Computed values

crystal & space group & functional & result \\
\hline
SrS2 & Immm & HSE06 & lowest zone-center optical phonon frequency (negative if imaginary) 114.7 cm⁻¹ \\
BaSnN2 & I-42d, #122 & HSE06 & computed smallest valence-to-conduction band gap at the same k-point 2.618 eV \\
Sn2F3Cl & Cmcm, #63 & SOGGA & electron effective mass 0.57 mₑ \\
MgHg3O4 & P-43m, #215 & PBEsol & average volume per atom 15.9 Å^3/atom \\